DFT results

compound & space group & system & functional & result \\
\hline
chromium cobalt germanide (CrCoGe) & P6$_{3}$/mmc, No. 194 & $\mathrm{Si_{Ge}}$ center, 1-in-12 replacement & DFT-PBEsol & density of states within about 0.4 eV of the Fermi level 1.060 states/eV per atom; spin polarisation near the Fermi level 26.58 %; net spin moment of the cell 26.48 μB; largest spin moment on one atom 1.660 μB \\
L10 VRh & - & $\mathrm{Mo_{V}}$ center, 1-in-16 replacement & DFT-HSE06 & density of states within about 0.4 eV of the Fermi level 0.705 states/eV per atom \\